DFT results

Formula & Symmetry & Functional & Bulk modulus B0 [GPa] \\
\hline
Ni2GaGe & P21 & r2SCAN+rVV10 & 166 \\